formula  system  functional  shortest P–Mo interatomic distance [angstrom]  net atomic charge of the P solute from Bader analysis [e]  expansion normal to the boundary relative to the clean boundary [angstrom]
P solute at the Σ9 (114)[1-10] STGB in bcc Mo  substituted for Mo, areal solute concentration 4.75 atoms/nm²  DFT-r2SCAN  2.45  -1.17  -0.31